Computed values

Calculations on Mo (molybdenum) (Im3̄m, no. 229) (sheared along [11̄1] on (110), cell otherwise free to relax) with r²SCAN yield a small-strain shear modulus of 135 GPa.
With ωB97M-V//ωB97X-D3(BJ), we obtain for the gas-phase ion-pair formation e⁻ + Si(OEt)4 → Si(OEt)3⁺ + OEt⁻ + e⁻ (remark: not checked against measurements) an E_th (thermochemical, 0 K) of 9.50 eV.
With r²SCAN, we obtain for interstitial Y in amorphous Si₃N₄ (charge state q = +2, lowest-energy site per supercell, averaged over supercells) (remark: this method missed its lab check; a learned potential made the glass; the guest binds to a flaw of the glass in some cells; charge or spin leaves the guest in some cells; an electronic state is unsure) a first-neighbour distance of the Y atom of 2.23 Å.
With transition-state theory on r²SCAN+rVV10 with PBEsol's prefactor, we obtain for a single Ru adatom at an A step (with a square microfacet), with Ge in every third site of its edge, of Ru(0001) (remark: this method missed its lab check on barriers; the program warned about an electronic state; functionals disagree on its spin; the slab's magnetism may be an artefact; the added element's arrangement is assumed; the prefactor is assumed, and may be tenfold off) a step-edge exchange rate per path for adatom descent at 25 °C of 3e+06 s⁻¹, a step-edge exchange rate per path for adatom descent at 100 °C of 4.8e+07 s⁻¹, a step-edge exchange rate per path for adatom descent at 250 °C of 1.2e+09 s⁻¹ and a step-edge exchange rate per path for adatom descent at 400 °C of 6.9e+09 s⁻¹.
Calculations on the etch step (*Si)2(*SiH)SnF + HF(g) + H2O(g) → (*Si)2SnF2 + *SiH2 + H2O(g) (HF breaking the Sn-Si dimer bond, with H2O as the proton's relay; Sn in place of the reacting Si atom) on H-terminated Si(100)-(2×1) (one H per dimer atom) (1.18 nm² surface cell) with r²SCAN+rVV10 (remark: not checked against measurements) yield a total binding energy of the two coadsorbed reactants relative to the free molecules and surface (negative if bound) of -1.12 eV, a relative energy of the separated products (separated reactants = 0) of -0.58 eV, a reaction energy from separated reactants to adsorbed products of -1.02 eV and an E_des of the gaseous product of 0.44 eV.
With r²SCAN, we obtain for an O atom (bonded to 1 In and 2 Ga; 3.19 Å from the defect) at an O vacancy holding one H (charge +1; as H on metal; the missing O was bonded to 2 In and 1 Ga; nearest metals In at 1.8 Å, In at 2.0 Å, Ga at 2.8 Å, In at 3.6 Å and Ga at 3.7 Å) in amorphous InGaO_x (In/Ga = 1/1) (remark: such values missed their lab check; a learned potential made the glass; includes a lasting rearrangement of the glass) a NQCC C_Q for ¹⁷O of 5.41 MHz and a η (EFG) of 0.37.
With r²SCAN ΔSCF on r²SCAN+rVV10 geometries, we obtain for an O atom (in C10H14IrO4; bonded to C and Ir; O-C 1.28 Å, O-Ir 1.99 Å; one of 2 alike) of the adsorbed product of the step O-H* + Ir(acac)3 → O-Ir(acac)2* + Hacac on hydroxylated α-Al2O3(0001), with 15.3 bridging OH per nm² (coverage 0.73 per nm²) (remark: its lab check passed, but had no case like this; the product may have lower forms) an O 1s core-level binding energy (CLBE, from the surface's pre-adsorption vacuum level, aligned to one measured peak) of 536.40 eV, an O 1s CLS relative to the substrate component of 2.16 eV, an O 1s core-level shift excluding final-state screening, relative to the same line of the substrate of 2.53 eV and a screening component of the substrate-referenced oxygen 1s binding-energy shift of -0.37 eV.
Calculations on a C atom (in C4H12N2Ti; bonded to 3 H and N; one of 4 alike) of the adsorbed product of the step O-H* + O-Ti(NMe2)3* → (O)2Ti(NMe2)2* + HNMe2 (earlier: Ti(NMe2)4 binds at O-H and loses NMe2 as HNMe2) on hydroxylated anatase TiO2(001), with 4.7 terminal OH per nm² (coverage 0.78 per nm²) with PBEsol ΔSCF on r²SCAN+rVV10 geometries (remark: not checked against measurements; the real surface's full reconstruction is left out; the product may have lower forms) yield a C 1s photoemission binding-energy shift ΔE_b from the C site bonded to 3 H and N in an isolated TDMAT molecule of 0.07 eV.
Calculations on CH3CH(CH3)NH adsorbed on Si-terminated CoSi2(111) with rev-vdW-DF2 (remark: this method missed its lab check) yield an E_f [CH₄(g)/NH₃(g)/H₂(g) reference] of 0.89 eV.
With ωB97M-V//r²SCAN+rVV10, we obtain for the reaction O-SiMe3* + SiCl4 → O-SiCl3* + SiMe3Cl (inhibitor's displacement; following O-H* + SiMe3(NMe2) → O-SiMe3* + HNMe2; the grafted Si is bonded to one O of the surface) on SiO₂(101) surface (α-cristobalite) bearing 4.9 OH/nm² as single silanols (1.63 nm² surface cell) (remark: not checked against measurements) a barrier height referenced to the adsorbed state of 2.74 eV, an apparent barrier referenced to separated reactants of 2.25 eV, a ΔE‡_rev (adsorbed products) of 2.91 eV and an effective energy barrier including the desorption step (largest climb from any state to any later state) of 2.74 eV.
Calculations on the reaction HCl* → Cl* + H* on Rh(111) precovered with 6.0 I per nm² (1.01 nm² cell) with harmonic transition-state theory on optB88-vdW//rev-vdW-DF2 (remark: the same calculation in rev-vdW-DF2 missed its lab check on clean surfaces' barriers) yield a base-10 logarithm of the forward reaction rate constant in s⁻¹ at 200 °C of 10.4, a base-10 logarithm of the forward reaction rate constant in s⁻¹ at 300 °C of 10.6, a base-10 logarithm of the forward reaction rate constant in s⁻¹ at 400 °C of 10.8 and a log10 of the site-normalized backward rate constant in s⁻¹ at unit coverages, 300 °C of 6.9.
Calculations on interstitial In in Si-rich a-SiN:H (13 at.% H) (q = +1, cell-to-cell mean) with PBEsol on r²SCAN geometries (remark: not checked against measurements; the glass is a bond-switching model; a lower path may be missing) yield an E_m for migration 10 Å away from the lowest-energy site of 2.94 eV.
With r²SCAN, we obtain for V_O in W(110)/a-Al₂O₃/W(110) (1.3 Å from the outermost electrode layer at interface 2, site with 1 Al + 3 W nearest neighbours, areal density 8.8×10¹³ cm⁻²) (remark: one site in one model; only its sign was checked against measurements) a change in n-type Schottky barrier height, ΔSBH_n (positive with rising EWF) of -0.06 eV.
Calculations on gaseous BCl2SiHCl2 with ωB97X-D3(BJ) yield an electric dipole magnitude of 1.08 D.
Calculations on an In atom (bonded to 4 O and 2 H; to 5 O without the defect; 2.05 Å from the defect) at an O vacancy holding two H (charge 0; as two H on metals; the missing O was bonded to 2 In and 1 Ga; nearest metals Ga at 1.8 Å, In at 2.1 Å, In at 2.4 Å, Ga at 3.4 Å and Zn at 3.5 Å) in amorphous In-Ga-Zn oxide (In:Ga:Zn = 3:1:2) with r²SCAN (remark: not checked against measurements; a learned potential made the glass; with the core hole its sign may differ) yield an initial-state In 1s core-level binding energy shift relative to the In average in the defect-free film of 0.64 eV and an In 1s binding energy shift in the initial-state approximation, relative to the same atom without the defect of 0.28 eV.
With PBEsol ΔSCF on r²SCAN+rVV10 geometries, we obtain for a Mo atom (in ClMoO2; bonded to 2 O and Cl, and to O of the surface) of the adsorbed product of the step O-H* + MoO2Cl2 → O-MoO2Cl* + HCl on GaAs(110), with one OH on each top Ga and one H on each top As (coverage 0.74 per nm²) (remark: its lab check passed, but had no case like this; the surface is metastable, as it has a lower form; its calibration, in a metal, may not carry over; the product may have lower forms; less sure, as electrons probably drifted into a level that the hole pulls down; functionals disagree widely; less sure for a transition metal in a compound) a Mo 3d5/2 core-level binding energy (CLBE, from the surface's pre-adsorption vacuum level, aligned to one measured peak) of 236.33 eV.